Calculated properties

Zr2Au6Al in C2/m / r2SCAN / elastic modulus c44 24.6 GPa / elastic modulus c55 64.5 GPa / elastic modulus c66 11.3 GPa / elastic modulus c15 -8.2 GPa / elastic modulus c25 13.7 GPa / elastic modulus c35 2.0 GPa
(H3O)(HF)F in P21/c, monoclinic / r2SCAN+rVV10 / O 2p orbital occupancy per atom 4.9 / centroid of the occupied O 2p PDOS (E_VBM = 0) -3.68 eV / H 1s orbital occupancy per atom 0.3 / centroid of the occupied H 1s PDOS (E_VBM = 0) -5.95 eV / F 2p orbital occupancy per atom 5.6 / centroid of the occupied F 2p PDOS (E_VBM = 0) -1.28 eV
CaLaN in P4/nmm, tetragonal / r2SCAN+rVV10 / imaginary part of the dielectric constant due to interband transitions at 0.5 eV 30 / imaginary part of the dielectric constant due to interband transitions at 0.75 eV 9.5 / imaginary part of the dielectric constant due to interband transitions at 1 eV 5.4 / imaginary part of the dielectric constant due to interband transitions at 1.25 eV 7.0 / imaginary part of the dielectric constant due to interband transitions at 1.5 eV 8.9 / imaginary part of the dielectric constant due to interband transitions at 2 eV 4.7
Mn2TaAl in P4/mmm, tetragonal / r2SCAN / ρ × λ (worst axis) 16.9 ×10⁻¹⁶ Ω m² / transport spin polarisation 60 %
Pt4AgZn8 in Pmm2, orthorhombic / r2SCAN / shortest Ag–Zn bond length 2.53 Å / shortest Pt–Zn bond length 2.57 Å / closest Zn–Zn contact distance 2.58 Å
La6Ru2Pd in C2/m / r2SCAN / Re εr at 633 nm wavelength 4.5 / ε2 at 633 nm 19
LiVCoAl in F-43m / r2SCAN / electron density-of-states effective mass 1.4 m₀ / conduction-band effective DOS at 300 K 4.3e+19 per cm³ / energy distance from the lowest conduction band to the next 0.39 eV / effective mass (holes) 0.50 m₀ / hole DOS effective mass 1.6 m₀ / effective density of states for holes at T = 300 K 5.1e+19 per cm³
Hf2Pd2GaBi in I-42d, tetragonal / r2SCAN / unsigned quadrupole coupling constant (QCC) of Ga 5.98 MHz / highest ν_NQR(Ga) 2.99 MHz / electric field gradient (EFG) Vzz at bismuth nuclei 4.68 ×10²¹ V/m² / (Vxx − Vyy)/Vzz at the Bi site 0.00 / unsigned quadrupole coupling constant (QCC) of Bi 47.7 MHz / highest ν_NQR(Bi) 7.95 MHz
CsNiPdF6 in C2, monoclinic / r2SCAN+U / mean atoms-in-molecules (AIM) charge on Cs 0.96 e / mean atoms-in-molecules (AIM) charge on Ni 1.49 e / mean atoms-in-molecules (AIM) charge on Pd 1.59 e / mean atoms-in-molecules (AIM) charge on F -0.67 e
ZnGaCrO4 in Imma, orthorhombic / HSE06 / largest sphere-integrated Cr moment magnitude 2.47 μ_B
BaCaPd8B2 in P6/mmm / r2SCAN / elastic modulus c11 189 GPa / elastic modulus c12 96.9 GPa / elastic modulus c13 79.4 GPa / elastic modulus c33 221 GPa / elastic modulus c44 40.9 GPa
Ca2Au3Ga in Cm / r2SCAN / electric field gradient (EFG) Vzz at gallium nuclei 5.98 ×10²¹ V/m² / (Vxx − Vyy)/Vzz at the Ga site 0.15 / unsigned quadrupole coupling constant (QCC) of Ga 24.7 MHz / highest ν_NQR(Ga) 12.4 MHz